{"compound": "Ge–O scission by H₂PO₄⁻(aq) in the Ge(OH)₃-OSiH₃ cluster representing the oxide of SiGe", "system": "plus 3 explicit H2O, etchant conc. 1 M, proceeding associatively", "method": "ωB97M-V/SMD//B3LYP-D4", "remark": "this method missed its lab check; the change with temperature is unreliable", "Gibbs free energy barrier at 80 °C (largest rise from the reactants or any preceding minimum) [kJ mol⁻¹]": 41.9, "per-bond log10 TST rate (rate in s⁻¹) for 1 M etchant at T = 80 °C": 6.7, "Gibbs free energy barrier at 160 °C (largest rise from the reactants or any preceding minimum) [kJ mol⁻¹]": 58.6, "per-bond log10 TST rate (rate in s⁻¹) for 1 M etchant at T = 160 °C": 5.9}
{"compound": "the aqueous oxidation of the Ge-H bond of GeH(GeH3)2-H (a cluster model of germanium) by H2O2", "system": "6 further explicit waters, etchant at 1 mol/L, one-step oxidation", "method": "ωB97M-V/SMD//B3LYP-D4", "remark": "this method missed its lab check; the change with temperature is unreliable; B3LYP-D4 and ωB97M-V disagree, so the saddle may be misplaced; probably too high, as this functional overestimates saddles with a long O-O bond; ωB97M-V's barriers for Ge and SiGe are far above those from measured etch rates", "Gibbs free energy barrier at 80 °C (largest rise from the reactants or any preceding minimum) [kJ mol⁻¹]": 168.5, "per-bond log10 TST rate (rate in s⁻¹) for 1 M etchant at T = 80 °C": -12.1}
{"compound": "HF-induced splitting of Sn(OH)₃-OSn(OH)₃ (SnO₂ model cluster) at its Sn–O bond with H₃O⁺ as co-reactant under aqueous conditions", "system": "3 extra explicit H2O, [preassociated etchant] = 1 M, via initial coordination of the entering group to the metal", "method": "ωB97M-V/SMD//B3LYP-D4", "remark": "this method missed its lab check; the change with temperature is unreliable; the metal has fewer neighbors than in many solids, so may react far more easily than its film; the metal may hold too few waters; ωB97M-V's barriers on metals are below measured ones; forms with a further bridge, which can be much lower, were left out", "Gibbs free energy barrier at 80 °C (largest rise from the reactants or any preceding minimum) [kJ mol⁻¹]": 46.8, "log10 of the Eyring rate constant per bond (s⁻¹) at 80 °C and 1 M preassociated etchant": 5.9}
{"compound": "aqueous cleavage of the Ti-N bond of Ti(OH)3-NHTi(OH)3 (a cluster model of the oxidised surface of a nitride of Ti) by NH2OH (by its O)", "system": "3 additional explicit water molecules, 1 M etchant, pathway in which the metal first binds the incoming group", "method": "ωB97M-V/SMD//B3LYP-D4", "remark": "this method missed its lab check; the change with temperature is unreliable; rough, as its top isn't a saddle; the metal has fewer neighbors than in many solids, so may react far more easily than its film; the metal may hold too few waters; ωB97M-V's barriers on metals are below measured ones; forms with a further bridge, which can be much lower, were left out", "Gibbs free energy barrier at 80 °C (largest rise from the reactants or any preceding minimum) [kJ mol⁻¹]": 32.4, "per-bond log10 TST rate (rate in s⁻¹) for 1 M etchant at T = 80 °C": 8.1}
{"compound": "aqueous silicon–hydrogen bond oxidation in the Si(SiH₃)₃–H cluster model of Si with ClO⁻ as the oxidant", "system": "explicit solvation by 3 extra waters, 1 molar etchant, oxidation in more than one elementary step", "method": "ωB97M-V/SMD//B3LYP-D4", "remark": "this method missed its lab check; the change with temperature is unreliable", "Gibbs free energy barrier at 80 °C (largest rise from the reactants or any preceding minimum) [kJ mol⁻¹]": 108.0, "per-bond log10 TST rate (rate in s⁻¹) for 1 M etchant at T = 80 °C": -3.1}
{"compound": "aqueous reaction of H₃PO₄ with Si(NH₂)₃–NHSi(OH)₃ (a molecular model of silicon nitride) to cleave the Si–N linkage", "system": "plus 3 explicit H2O, etchant conc. 1 M, proceeding associatively", "method": "ωB97M-V/SMD//B3LYP-D4", "remark": "this method missed its lab check; the change with temperature is unreliable; probably overstates the barrier, as another protonated group would leave first; ωB97M-V's Si-N barriers are far below those from measured etch rates", "Gibbs free energy barrier at 80 °C (largest rise from the reactants or any preceding minimum) [kJ mol⁻¹]": 58.3, "per-bond log10 TST rate (rate in s⁻¹) for 1 M etchant at T = 80 °C": 4.2, "Gibbs free energy barrier at 160 °C (largest rise from the reactants or any preceding minimum) [kJ mol⁻¹]": 61.3, "per-bond log10 TST rate (rate in s⁻¹) for 1 M etchant at T = 160 °C": 5.6}
{"compound": "Si–C bond hydrolysis of the low-k SiCOH model cluster Si(OSiH₃)₃-CH₃ in liquid water", "system": "model with 3 extra explicit waters, reacting associatively in pure water", "method": "ωB97M-V/SMD//B3LYP-D4", "remark": "this method missed its lab check; the change with temperature is unreliable", "Gibbs free energy barrier at 80 °C (largest rise from the reactants or any preceding minimum) [kJ mol⁻¹]": 217.7, "log10 of the per-bond transition state theory rate in s⁻¹ at 80 °C in pure H2O": -19.3, "Gibbs free energy barrier at 160 °C (largest rise from the reactants or any preceding minimum) [kJ mol⁻¹]": 233.9, "log10 of the per-bond transition state theory rate in s⁻¹ at 160 °C in pure H2O": -15.3}
{"compound": "aqueous cleavage of the Si-H bond of Si(OSiH3)3-H (a cluster model of silicon's native oxide) by HF with HCl", "system": "associative reaction path, 1 M etchant as a preformed complex, 3 added explicit waters", "method": "ωB97M-V/SMD//B3LYP-D4", "remark": "this method missed its lab check; the change with temperature is unreliable", "Gibbs free energy barrier at 80 °C (largest rise from the reactants or any preceding minimum) [kJ mol⁻¹]": 95.4, "log10 of the Eyring rate constant per bond (s⁻¹) at 80 °C and 1 M preassociated etchant": -1.2}
{"compound": "the aqueous cleavage of the Si-Cl bond of SiCl2(OH)-Cl by HF2⁻", "system": "3 further explicit waters, etchant at 1 mol/L, associative path", "method": "ωB97M-V/SMD//B3LYP-D4", "remark": "this method missed its lab check; the change with temperature is unreliable", "Gibbs free energy barrier at 80 °C (largest rise from the reactants or any preceding minimum) [kJ mol⁻¹]": 40.8, "per-bond log10 TST rate (rate in s⁻¹) for 1 M etchant at T = 80 °C": 6.8}
{"compound": "Si-N hydrolysis in Si(NH₂)₃-NH₂ (SiN cluster model, aqueous, F⁻-assisted)", "system": "plus 3 explicit H2O, etchant conc. 1 M, proceeding associatively", "method": "ωB97M-V/SMD//B3LYP-D4", "remark": "this method missed its lab check; the change with temperature is unreliable; ωB97M-V's Si-N barriers are far below those from measured etch rates", "Gibbs free energy barrier at 80 °C (largest rise from the reactants or any preceding minimum) [kJ mol⁻¹]": 104.5, "per-bond log10 TST rate (rate in s⁻¹) for 1 M etchant at T = 80 °C": -2.6}
{"compound": "the aqueous cleavage of the Si-Si bond of SiH2(SiH3)-SiH3 (a cluster model of silicon) by water (helped by ethylenediamine)", "system": "3 further explicit waters, etchant at 1 mol/L, associative path", "method": "ωB97M-V/SMD//B3LYP-D4", "remark": "this method missed its lab check; the change with temperature is unreliable", "Gibbs free energy barrier at 80 °C (largest rise from the reactants or any preceding minimum) [kJ mol⁻¹]": 80.7, "per-bond log10 TST rate (rate in s⁻¹) for 1 M etchant at T = 80 °C": 0.9}
{"compound": "the aqueous cleavage of the Si-O bond of SiH-O at a corner of the cage Si4O6, whose other corners bear H (a cluster model of hydrogen silsesquioxane) by HF2⁻", "system": "3 further explicit waters, etchant at 1 mol/L, associative path", "method": "ωB97M-V/SMD//B3LYP-D4", "remark": "this method missed its lab check; the change with temperature is unreliable; rough, as its top isn't a saddle", "Gibbs free energy barrier at 80 °C (largest rise from the reactants or any preceding minimum) [kJ mol⁻¹]": 42.8, "per-bond log10 TST rate (rate in s⁻¹) for 1 M etchant at T = 80 °C": 6.5}